Formula  Symmetry  System  Theory  Remark  Result
bare Ru(0001) surface  -  tetrakis(dimethylamido)hafnium adsorbed on a full inhibitor layer of aniline (bound by aniline → C6H6N* + ½ H2; 1.9 per nm²), surface cell area 1.57 nm², p = 10 Pa  transition-state theory on rev-vdW-DF2//r²SCAN+rVV10  not checked against measurements; with estimated vibrations  log10 of the fractional coverage of physisorbed or chemisorbed intact molecules in equilibrium with the gas at 250 °C, not counting reactions -10.1
single Mo atom adsorbed on Cu(100) at a biaxial strain of −1.5%  -  -  RPBE  the same calculation in r2SCAN+rVV10 missed its lab check on metal adatoms  energy of adsorption from the free atom (negative for stable adsorption) -2.167 eV
amorphous SiO2 film surface with an areal OH density of 4.1/nm²  -  tricarbonyl(1,3-cyclohexadiene)ruthenium adsorbed on a full inhibitor layer of trimethoxy(propyl)silane (bound by Si(nPr)(OMe)3 + H* → SiC5H13O2* + CH4O; 2.8 per nm²), A = 1.45 nm² per cell  r²SCAN+rVV10  not checked against measurements; one patch of a glass that a learned potential made; the slab has a lower form  molecular adsorption energy, E(surface + molecule) − E(surface) − E(molecule) -0.60 eV
sublimation 1/2 Ti2(C6H18N4Si)2(NMe2)4(s) → TiC10H30N6Si(g) (C6H18N4Si has SMILES CN(C)[Si]([N-2])(N(C)C)N(C)C)  -  molecular crystal in the P-1 structure, primitive cell of 1 formula unit  rev-vdW-DF2  this method missed its lab check on differences between like compounds  zero-point energy change on sublimation -5.7 kJ/mol
Si2ON2  Cmc21  Li on Si's site  HSE06 hybrid DFT  -  nearest-neighbour Li–O distance, charge state -2 1.73 Å; Li displacement from the ideal lattice site, charge state -2 0.20 Å; nearest-neighbour Li–O distance, charge state -3 1.78 Å; Li displacement from the ideal lattice site, charge state -3 0.12 Å
the gas-phase dissociative ionization e⁻ + WFCl3 → WFCl2 + Cl⁺ + 2 e⁻  -  -  B2GP-PLYP-D3(BJ)//ωB97X-D3(BJ)  not checked against measurements  thermodynamic threshold (T = 0 K) 16.74 eV
SiH adlayer on the Ru/Si-terminated RuSi(110) surface (CsCl structure)  -  in-plane cell area 0.97 nm²  RPBE//rev-vdW-DF2  not checked against measurements  adlayer formation energy per adsorbate at 1.0/nm², with gaseous SiH4 and H2 as reference states -0.09 eV; adlayer formation energy per adsorbate at 4.1/nm², with gaseous SiH4 and H2 as reference states -0.34 eV; adlayer formation energy per adsorbate at 8.2/nm², with gaseous SiH4 and H2 as reference states -0.31 eV
InGaZnO4 (amorphous, quench rate = 270 K/ps)  -  Ga atom (bonded to 4 O at 1.78 to 1.89 Å), defect-free, melt-quenched sample 7  LAK on r²SCAN geometries  such values missed their lab check; a learned potential made the glass  ⁷¹Ga QCC (C_Q) -19.5 MHz
AlClI2* → AlI2* + Cl* on Al/Rh-terminated RhAl(110)  -  -  rev-vdW-DF2  this method missed its lab check; a pose with a barely broken bond is lower; the saddle has no imaginary mode on a rigid slab  activation barrier relative to the adsorbed reactant 0.13 eV
H-containing amorphous SiOCN (11 at.% H, simulated as Si40O40N18C10H14)  -  one HCl molecule, passing through a ring of 7 Si, 2 N and 5 O at one periodic cell's bottleneck, centred 1.75 Å from the nearest atom of the undisturbed structure, closest contact 1.84 Å between H of the gas and O of the glass  rev-vdW-DF2 on r²SCAN+rVV10 geometries  not checked against measurements; the glass is a bond-switching model; for the intact gas, which may also react with the glass  overall permeation barrier along the optimal minimum-energy path (MEP) through the glass, referenced to the isolated gas species 2.69 eV; diffusion barrier (highest point on the lowest-barrier path through the glass, relative to the lowest-energy site) 3.27 eV
gaseous ReCl5  -  name: rhenium pentachloride  B2GP-PLYP-D3(BJ)//ωB97X-D3(BJ)  not checked against measurements  vertical IE 9.11 eV; first adiabatic ionization energy 9.19 eV; vertical EA 3.18 eV; adiabatic electron affinity (AEA) 3.75 eV; anion vertical detachment energy 4.24 eV
interstitial N at the Σ9 (114)[1-10] symmetric tilt grain boundary in bcc Mo  -  one N atom per 0.21 nm² of boundary, pulled along its normal at 0 K with the lateral lattice held, 36-site bicrystal 4.5 Å across at its narrowest with boundaries 14 Å apart, strain counted from the clean bicrystal's length, tension positive  GGA-PBEsol  -  normal stress under 12% tensile strain 23.6 GPa; normal stress under 15% tensile strain 20.6 GPa
hydroxylated α-Al2O3(0001), with 15.3 bridging OH per nm²  -  reaction O-AlEt2* + H2O → O-AlEt(OH)* + C2H6 (co-reactant's ligand exchange; following O-H* + AlEt3 → O-AlEt2* + C2H6; the grafted Al is bonded to one O and one OH of the surface), 1.37 nm² cell  HSE06-D3(BJ)//r²SCAN+rVV10  r2SCAN+rVV10 missed its lab check on barriers  activation energy with respect to the adsorbed reactant 0.79 eV; TS energy vs. separated reactants 0.13 eV; reverse barrier height with respect to the products in their adsorbed state 2.12 eV
amorphous 1:1:4 indium-gallium-zinc oxide  -  O atom (neighbours Zn at 1.92 Å (which has 4 O), Zn at 1.97 Å (4 O), In at 2.09 Å (4 O), In at 2.34 Å (6 O); 2.88 Å from the defect) at an O vacancy holding one H (charge +1; as H on metal; the missing O was bonded to 1 In, 1 Ga and 2 Zn; nearest metals Ga at 1.9 Å, Zn at 2.0 Å, In at 2.5 Å, Zn at 2.6 Å and Zn at 3.3 Å)  HSE06 ΔSCF on r²SCAN geometries  not checked against measurements; a learned potential made the glass; without the cell's charged background, about 0.2 eV higher per unit of positive charge  O 1s core-level binding energy shift relative to the O average in the defect-free film 0.22 eV
AlCl3 adsorbed on Ir(111), with a quarter layer of O in fcc hollows (2×2)  -  coverage 0.98 per nm², intact  rev-vdW-DF2  -  shortest adsorbate–surface Al–O distance 1.81 Å
P42/nmc tetragonal HfO2 containing 25% germanium on the metal sites  -  0 GPa, Hf24Ge8O64 quasirandom supercell, single configuration  r²SCAN+rVV10  the tetragonal cell is distorted, and is tetragonal only on average  crystal density 9.395 g cm⁻³